Calculated properties

| compound | space group | case | method | remark | result | measured |
|---|---|---|---|---|---|---|
| 4H-SnSe₂ | P6₃mc | - | r2SCAN+D3(BJ) | - | volumetric mass density 5.828 g/cm3; mean distance to the closest neighbouring atom 2.713 Å; lattice constant a 3.826 Å; c-axis length 12.44 Å; mean bond length between the Se site and its 3 nearest neighbours 2.713 Å | SnSe2 (trigonal, P-3m1): density 6.01 g/cm³ |
| tetragonal Sr₂ScNbO₆ | I4/m | +1.5% [100] uniaxial strain | LAK | - | E_strained − E_unstrained 1.889 meV atom⁻¹; σ (uniaxial, tension positive) 3.218 GPa | - |
| monoclinic La₂LuAlO₆ | C2/m | -3.6% [010] uniaxial strain | PBE0@PBE | - | calculated lowest direct band-gap energy E_dir 6.763 eV | - |
| monoclinic HfZrSn₂O₈ | P2 | - | PBEsol | doubtful | mh* (harmonic average over directions) 2.355 m₀ | - |
| hexagonal Ni₇Si₄ | P6̄m2 | +1% biaxial strain parallel to (0001) | r2SCAN | - | average DOS within approximately ±0.4 eV of the Fermi level 0.471 states/eV per atom | - |
| In3PAsSb | Cm | +2.25% biaxial strain in the (001) plane | PBE | - | E_strained − E_unstrained 7.375 meV atom⁻¹; average of the two in-plane principal stresses (tension taken as positive) 1.662 GPa | - |
| Al2TeSe | R3m | - | PBE+D3(BJ) | doubtful | direction-averaged optical dielectric constant 7.767; n∞ (orientational average) 2.787 | - |
| monoclinic NbOBr₃ | C2/m | - | r2SCAN+D3(BJ) | - | me* 2.07 m₀ | - |